DFT results

| crystal | system | theory | remark | result |
|---|---|---|---|---|
| oxygen vacancy in amorphous indium–gallium–zinc oxide (In:Ga:Zn atomic ratio 3:2:1) | 174-atom supercell, sample 2 | HSE06 (relaxed in HSE06) + transition-state theory with r2SCAN prefactors | a learned potential made the glass; not checked against measurements; the highest saddle's energy is only estimated; corrected for the glass's own relaxation | activation energy of the defect's diffusivity at charge +2, 100 to 400 °C 1.37 eV; lg(D_0 / cm² s⁻¹), charge state +2, Arrhenius fit over 100–400 °C -1.1 |
| interstitial H in amorphous In-Zn oxide (In:Zn = 1:1) | 162-atom sample no. 3 | HSE06 (relaxed in HSE06) + transition-state theory with r2SCAN prefactors | a learned potential made the glass; the activation energy is too high, to judge by measurements | activation energy of the defect's diffusivity at charge +1, 100 to 400 °C 1.03 eV; lg(D_0 / cm² s⁻¹), charge state +1, Arrhenius fit over 100–400 °C -1.2 |